r2SCAN+rVV10 gives an NbOI2-type monolayer of NbOBr2 (at -2% strain along the metal-oxygen chain axis with the other axis held, in a form with no polar shift, on the polar form's lattice) (remark: not checked against measurements; it has no polar well) a total energy minus that of the polar form of 0.0 meV per 8-atom cell.
r²SCAN predicts that an NbOI2-type monolayer of NbOCl2 (in a form with no polar shift, on its own relaxed lattice) (remark: not checked against measurements) has a total energy minus that of the polar form of 27.16 meV per 8-atom cell.
LDA gives the NbOI2 monolayer (NbOI2 structure type) (unpolarized state clamped to the polar lattice, +2% equibiaxial strain) (remark: not checked against measurements) a total energy minus that of the polar form of 24.21 meV per 8-atom cell.